{"formula": "WMoO4", "sg": "No. 65", "case": "uniaxial strain ε = -1.5% along [001]", "xc": "PBEsol", "density of states within about 0.2 eV of the Fermi level [states/eV per atom]": 0.268, "Drude plasma energy (mean over directions) [eV]": 4.075, "resistivity times mean free path, ρλ (mean over directions) [10⁻¹⁶ Ω m²]": 16.56, "energy relative to the unstrained cell [meV/atom]": 3.219, "uniaxial stress, positive in tension [GPa]": -6.702}
{"formula": "In3Ga3As4Bi2", "sg": "No. 156", "xc": "PBEsol", "volume [Å³/atom]": 28}
{"formula": "P3S3O2", "sg": "No. 139", "xc": "HSE06+D3(BJ)", "formation energy [eV/atom]": -0.1}
{"formula": "Hf2InC (hafnium indium carbide)", "sg": "No. 160", "xc": "mBEEF", "remark": "doubtful: it includes the strain energy of another functional's geometry", "formation energy [eV/atom]": -0.8}
{"formula": "Sr2Al3Ge", "sg": "No. 166", "case": "in the Sr2Al3Sn lattice", "xc": "rSCAN", "density of states within about 0.2 eV of the Fermi level [states/eV per atom]": 0.423}
{"formula": "W3Rh", "sg": "No. 225", "xc": "HISS", "remark": "without LO-TO splitting", "highest zone-center phonon frequency [cm-1]": 195}
{"formula": "Ba4PI4Br", "sg": "No. 12", "case": "(100) biaxial strain, ε = +1.6%", "xc": "PBEsol", "static dielectric constant": 10}
{"formula": "Cs2KZrOF5", "sg": "No. 107", "xc": "PBEsol", "formation energy [eV/atom]": -3.1}